formula	system	method	remark	result
clean TiN(100)	butylamine adsorbed, 1.16 nm² supercell	rev-vdW-DF2//r2SCAN+rVV10	not checked against measurements	energy of molecular adsorption, with negative values meaning bound -1.19 eV
hydroxylated (101) surface of α-cristobalite SiO2 with 4.9 single silanol groups nm⁻²	etch step (*O)2(*S)SiF + H(g) → (*O)(*S)SiF• + *OH (H• breaking the Si-O back bond, from the O side; S in place of one of the site's O neighbours), 1.63 nm² surface cell	r2SCAN+rVV10	this method missed its lab check on barriers; a lower path may exist; semilocal DFT tends to lower or remove radicals' barriers	energy barrier from the adsorbed state 1.46 eV; TS energy relative to separated reactants 1.37 eV; reverse barrier 0.65 eV; effective barrier, defined as the largest rise from any state to a later state 1.46 eV
amorphous InZnO_x (In/Zn = 5/1)	Zn atom (bonded to 4 O; 2.80 Å from the defect) at interstitial H (charge -1; as H on metal; nearest metals In at 1.9 Å, In at 1.9 Å, Zn at 2.8 Å, Zn at 2.9 Å and In at 3.1 Å)	DFT (r2SCAN)	not checked against measurements; a learned potential made the glass; usually not the lowest form at this charge; includes a lasting rearrangement of the glass; without the cell's charged background, about 0.2 eV higher per unit of positive charge; with the core hole its sign may differ	Zn 1s binding energy shift without final-state effects, relative to the Zn average in the defect-free film 0.04 eV; initial-state chemical shift of the Zn 1s XPS binding energy from the same atom's defect-free value -0.14 eV
reaction Rh(acac)(cod)* + O* → Rh(acac)* + cyclo[CH(O)CH2CH2CHCHCH2CH2CH]* on Rh(111)	acac: acetylacetonate, cod: 1,5-cyclooctadiene	harmonic transition-state theory on optB88-vdW//rev-vdW-DF2	the same calculation in rev-vdW-DF2 missed its lab check on barriers; the path may rise further; only an estimate, as no saddle converged	200 °C forward rate constant per site at unit coverages, log10(k/s⁻¹) -12.5; 300 °C forward rate constant per site at unit coverages, log10(k/s⁻¹) -7.9; 400 °C forward rate constant per site at unit coverages, log10(k/s⁻¹) -4.7; log10 of the reverse rate constant in s⁻¹ at 300 °C, per site at unit coverages 2.7
Nb	indium on a lattice site (InNb)	DFT-PBEsol	this method missed its lab check	trace of the relaxation volume tensor 2.9 Å^3
amorphous In-Ga oxide (In:Ga = 1:2)	O atom (bonded to 1 In and 2 Ga; 3.91 Å from the defect) at interstitial H (charge -1; as H on metal; nearest metals Ga at 1.5 Å, Ga at 2.2 Å, Ga at 2.8 Å, Ga at 3.1 Å and Ga at 3.7 Å)	HSE06 on r2SCAN geometries	such values missed their lab check; a learned potential made the glass; usually not the lowest form at this charge; includes a lasting rearrangement of the glass	oxygen-17 quadrupolar coupling C_Q 4.84 MHz
the gas-phase dissociative ionization e⁻ + Nb(OEt)3 → Nb(OEt)2 + OEt⁺ (rearranged) + 2 e⁻	-	PBE0-D3(BJ)//ωB97X-D3(BJ)	not checked against measurements	0 K thermochemical limit for the reaction 10.20 eV
(2×1)-reconstructed Si(100) surface with one Si–OH and one Si–H per dimer, all Si–OH on the same side of the row	Si atom (in SiH3; bonded to 3 H, and to Si of the surface) of reacted Si2H6 (split into SiH3 (on Si) and H4OSi (with OH from the slab, with no bond to the surface)), adsorbed at a surface density of 0.85 × 10¹⁴ per cm²	r2SCAN+rVV10	other products may be lower	min. Si-H bond distance 1.48 Å; maximum Si–H bond length 1.50 Å; Si–Si bond distance to the substrate surface 2.34 Å; z − z(top heavy atom of the adsorbate-free surface) 0.7 Å